Calculated properties

According to r2SCAN, Pd6Ge2Sb [P-62m] has an E_form of -0.47 eV atom⁻¹.

At the PBEsol level, Nb3Ti3Ge2Si [P-62m] shows an E_form of -0.66 eV atom⁻¹.

According to r2SCAN, NiAg6Zn [P4/mmm] has an E_form of 0.10 eV atom⁻¹.

According to rev-vdW-DF2, TaNb12Sb3 [Pmmm] (remark: doubtful: it includes the strain energy of another functional's geometry) has an E_form of -0.15 eV atom⁻¹.

According to HSE06, LaAu2ZnAl2 [P-3m1] (remark: doubtful: it includes the strain energy of another functional's geometry) has an E_form of -0.61 eV atom⁻¹.

At the PBEsol level, Ti2Al3 [P4/m] shows an E_form of -0.43 eV atom⁻¹.

At the r²SCAN+rVV10 level, Co2ZnAl3 [P4/mmm] shows an E_form of -0.35 eV atom⁻¹.

At the MACE-MPA-0 (machine-learned potential) level, SrAs2Se4 [P1] shows an E_form of -0.63 eV atom⁻¹.

At the rVV10 level, PtSSe [Cm] shows an E_form of -0.40 eV atom⁻¹.

According to GAM, KLiO [Cmce] (remark: doubtful: it includes the strain energy of another functional's geometry) has an E_form of -1.18 eV atom⁻¹.

According to PBEsol, BaCu2InSeS3 [Cm] has an E_form of -0.77 eV atom⁻¹.

According to MACE-MPA-0 (machine-learned potential), Ta5TiFe2 [P-4m2] has an E_form of -0.01 eV atom⁻¹.

At the rev-vdW-DF2 level, Zr2SSe3 [P-1] shows an E_form of -1.44 eV atom⁻¹.

At the r²SCAN+D3(BJ) level, Pt8Te7Se [R3m] shows an E_form of -0.37 eV atom⁻¹.

According to LDA, Au8Ag2InGa [C2/m] (remark: doubtful: it includes the strain energy of another functional's geometry) has an E_form of -0.07 eV atom⁻¹.

At the SevenNet-l3i5 (machine-learned potential) level, yttrium tetraboride [P4/mbm] shows an E_form of -0.60 eV atom⁻¹. Experiment gives YB4 (P4/mbm) a formation enthalpy of -261.7 kJ/mol (UB4 type, 298 K, reaction calorimetry with Pt).